First-principles data

At the HSE06 level, substitutional Mn on the Ti site (MnTi) (site 6 of 6) in Ti2CN (P3m1, No. 156) (1 in 24) shows a ΔE_sub of 2.85 eV.
At the r2SCAN level, Fe substituting for Cr in CrRh3 (Pm-3m) (1 in 8) shows a ΔE_sub of 0.31 eV.
According to PBEsol, substitutional Li on the Au site (LiAu) in MgAu2Sn (P4/mmm, No. 123) (1 in 16) has a ΔE_sub of -0.31 eV.
At the r2SCAN level, substitutional In on the Si site (InSi) in Nb4SiC2 (Cmcm, No. 63) (1 in 6) shows a ΔE_sub of 2.15 eV.
At the MS-B86bl level, substitutional Zn on the Ir site (Zn_Ir) in tetragonal VIr (1 in 16) (remark: doubtful: it includes the strain energy of another functional's geometry) shows a ΔE_sub of 0.79 eV.
According to SCAN, substitutional Br on the Te site (BrTe) in AgAlSTe (I2_12_12_1, No. 24) (1 in 8) (remark: doubtful: it includes the strain energy of another functional's geometry) has a ΔE_sub of 0.55 eV.
According to r2SCAN+rVV10, substitutional Fe on the Ta site (FeTa) in TaCr2 (Fd-3m, No. 227) (1 in 8) has a ΔE_sub of 1.30 eV.
According to HSE06, substitutional Co on the Ni site (CoNi) in MgNi2O4 (Cmcm, No. 63) (1 in 12) (remark: doubtful: it includes the strain energy of another functional's geometry) has a ΔE_sub of -0.93 eV.
According to LDA, substitutional Cd on the Li site (CdLi) (site 3 of 3) in Li2NbO3 (C2/m, No. 12) (1 in 12) (remark: doubtful: it includes the strain energy of another functional's geometry) has a ΔE_sub of 4.12 eV.
According to PBEsol, substitutional Ge on the N site (GeN) (4-fold site) in LaTaN2O (Fmm2, No. 42) (1 in 12) has a ΔE_sub of 5.43 eV.
According to r2SCAN+D3(BJ)-ATM, substitutional Sb on the As site (SbAs) (site 2 of 2) in orpiment (As2S3) (1 in 16) (remark: doubtful: it includes the strain energy of another functional's geometry) has a ΔE_sub of -0.23 eV.
According to PBEsol, substitutional Cd on the Cu site (CdCu) in B2 PdCu (Pm-3m, No. 221) (1 in 16) has a ΔE_sub of -0.52 eV.
According to PET-OMAD-S (machine-learned potential), substitutional Ga on the Zn site (GaZn) (site 1 of 2) in Au10Zn2Bi (P-1, No. 2) (1 in 4) has a ΔE_sub of 0.11 eV.
According to r2SCAN-L, Ni substituting for Mn in MnFeSi2 (Fm-3m) (1 in 8) (remark: doubtful: it includes the strain energy of another functional's geometry) has a ΔE_sub of -0.44 eV.
At the PET-OMat-S (machine-learned potential) level, substitutional W on the Mo site (WMo) in MoCoGa (F-43m, No. 216) (1 in 8) shows a ΔE_sub of 0.24 eV.
At the r2SCAN level, In substituting for Nb in NbAs (I41md) (1 in 18) (remark: doubtful) shows a ΔE_sub of 3.40 eV.